* AlN: AlN with 1 C, 2 Sc and 1 H added, and 2 Al and 1 N removed, in charge state +1, structure 1289a7: DFT (r2SCAN) energy relative to the starting structure -1.15 eV
* Si: silicon with 2 Cu and 1 H added, and 1 Si removed, in charge state +1, structure 968ba9: PBEsol energy relative to the starting structure -0.49 eV
* SiO2: α-quartz with 2 O removed, structure 0e43fa: DFT (r2SCAN) energy relative to the starting structure 0.02 eV
* GaN: GaN with 1 C added and 2 N removed, in charge state −1, structure c7589c: PBEsol energy relative to the starting structure -4.31 eV
* Ge: germanium with 2 C and 1 N added, and 4 Ge removed, in charge state −1, structure a47500: PBEsol energy relative to the starting structure -0.73 eV
* Ru: the Ru(0001) surface with 4 N added, structure 89cac3: PBEsol energy relative to the starting structure -2.55 eV
* HfO2: polar orthorhombic HfO2 with 3 Si and 1 H added, and 3 Hf removed, in charge state −1, structure 4dce68: PBEsol energy relative to the starting structure -2.07 eV
* MgO: MgO with 2 B and 1 C added, and 1 Mg removed, in charge state −2, structure 808c6f: PBEsol energy relative to the starting structure -0.19 eV
* BN: monolayer hexagonal BN with 2 O added, and 1 B and 2 N removed, structure 083fde: PBEsol energy relative to the starting structure -2.38 eV
* SiC: 4H-SiC with 3 C removed, structure a740ee: PBEsol energy relative to the starting structure -0.77 eV
* Cu: the Cu(111) surface with 1 Cu, 2 O and 1 S added, structure eb3f36: PBEsol energy relative to the starting structure -1.13 eV
* MoS2: monolayer MoS2 with 1 Mo, 1 O and 2 H added, structure 41fffc: PBEsol energy relative to the starting structure -0.55 eV
* GaAs: GaAs with 1 As, 1 Zn and 1 H added, and 2 Ga removed, in charge state −2, structure dd3fdb: PBEsol energy relative to the starting structure -3.01 eV
* m-ZrO2 with 1 C, 1 N and 1 H added and 1 O removed (configuration 210296): PBEsol energy relative to the starting structure -1.45 eV
* C: diamond with 1 B and 1 S added, and 4 C removed, structure 74bc39: DFT (r2SCAN) energy relative to the starting structure -0.63 eV
* Al2O3: the α-Al2O3(0001) surface with 2 Cl and 2 H added, and 1 O removed, structure a7515f: PBEsol energy relative to the starting structure 0.29 eV